Al6Ge5(0001) slab (space group R-3c, rhombohedral), outermost layer Ge, subsurface 3 Al, from the bulk band edges / r²SCAN / E_vac − E_VBM: 5.06 eV
Pb9O4Br10(1 1 0) slab (space group P4/n, tetragonal), outermost layer a half layer of PbBr, subsurface Br, from the bulk band edges / r²SCAN+rVV10 / E_vac − E_VBM: 6.71 eV
ordered Hg0.5Zn0.5Se(0 1 0) slab (space group Pna21, orthorhombic), outermost layer Se, subsurface HgZn, from the bulk band edges / HSE06 / E_vac − E_VBM: 5.93 eV
Ag2CdGeS4 (space group Pmn21), (110) surface, ending in Cd over S, from the bulk band edges / HSE06 / E_vac − E_VBM: 6.02 eV
LaYSe3(1 0 1) slab (space group Pnma, orthorhombic), outermost layer La (out of LaSe2), subsurface 2 Se (out of LaSe2) and Se, from the bulk band edges / r²SCAN+rVV10 / E_vac − E_VBM: 4.60 eV
AgHg2BS4(1 1 0) slab (space group Pmn21, orthorhombic), outermost layer BS, subsurface S, from the bulk band edges / HSE06 / E_vac − E_VBM: 6.38 eV
Sn6SiO8(11-20) slab (space group P63mc, hexagonal), outermost layer 2 Sn, subsurface O, from the bulk band edges / r²SCAN / E_vac − E_VBM: 5.49 eV
PrSc3(BO3)4(0 0 1) slab (space group C2/c, monoclinic), outermost layer 2 O, subsurface Sc, from the bulk band edges / r²SCAN (remark: 4f levels left out) / E_vac − E_VBM: 7.18 eV
CaAl2Ge2O8(10-11) slab (space group P-3, trigonal), outermost layer O, subsurface Al, from the bulk band edges / r²SCAN / E_vac − E_VBM: 8.10 eV
CaCrP2O7 (space group P-1), (101) surface, ending in half a plane of O over Cr, from the bulk band edges / r²SCAN+U / E_vac − E_VBM: 5.25 eV
Ca2ScWO6(1 0 -1) slab (space group P21/c, monoclinic), outermost layer O, subsurface O and O, from the bulk band edges / HSE06 / E_vac − E_VBM: 3.51 eV
Ir3Si7(1 1 0) slab (space group Im-3m, cubic), outermost layer Si, subsurface IrSi2, from the bulk band edges / HSE06 / E_vac − E_VBM: 4.80 eV